Task: estimate the r2SCAN+rVV10 result for Ca adatom on free-standing 1H-MoSe$_2$ monolayer with a Mo monovacancy (where it lands) (remark: this method missed its lab check).
Answer: distance from the sheet's mid-plane 3.20 Å